First-principles data

[WC] ordered Mg0.75Zn0.25O (Cmmm, no. 65), -1.6% [010] uniaxial strain (remark: doubtful): harmonic average of the effective mass of holes over crystal directions = 1.520 m₀